formula; space group; case; theory; remark; result
YCu3Ga2(10-10) surface; P63/mmc, hexagonal; 3.5 Å thick; HISS; -; computed E_g 0.00 eV
ordered MoSe0.5Te1.5; P2/m, monoclinic; 2D slab, 4L; rVV10; -; CBM effective mass 0.62 m0
Y2RhPd(110) surface; Fm-3m, cubic; 7.3 Å thick; r²SCAN+SOC; -; workfunction 3.50 eV
YLuSc2Ta4O16; C2, monoclinic; -; MACE-MPA-0 (machine-learned potential); -; "aggregate shear-wave velocity V_S 2.787 km s⁻¹; Debye temperature Θ_D from the average sound velocity 408.3 K"
Sc3Rh2(0001) surface; P-3m1, trigonal; 16.6 Å thick; r²SCAN; -; workfunction 2.84 eV
Ca5PdAu4; -; (110) slab, film thickness ~8 Å; optPBE-vdW; -; workfunction 3.10 eV
PuCu2Si2; I4/mmm; -; PBEsol+SOC; not the ground state; net spin moment 0.92 Bohr magnetons per atom
CSi7(100) surface; C2/m, monoclinic; 7.5 Å thick; HSE; doubtful: it includes the strain energy of another functional's geometry; γ_surf -0.17 J/m2